Simulation summary

crystal	case	functional	remark	result
the aqueous cleavage of the Si-N bond of SiF-NH at a corner of the cage Si4(NH)6, whose other corners bear H (a cluster model of silicon nitride) by HF2⁻	3 further explicit waters, etchant at 1 mol/L, associative path	r2SCAN-D4/SMD//B3LYP-D4	this method missed its lab check; ωB97M-V's Si-N barriers are far below those from measured etch rates	Gibbs free energy barrier at 25 °C (largest rise from the reactants or any preceding minimum) 30.3 kJ mol⁻¹; base-10 logarithm of the per-bond Eyring rate in s⁻¹ at 25 °C and an etchant concentration of 1 mol L⁻¹ 7.5
the aqueous cleavage of the Si-O bond of Si(CH(CH3)2)(OH)2-OSiH3 (a cluster model of a low-k film or a silane's monolayer) by water	3 further explicit waters, in pure water, associative path	ωB97M-V/C-PCM//B3LYP-D4	this method missed its lab check	Gibbs free energy barrier at 25 °C (largest rise from the reactants or any preceding minimum) 117.4 kJ mol⁻¹; log10 of the Eyring rate constant per bond (s⁻¹) in pure water at 25 °C -7.8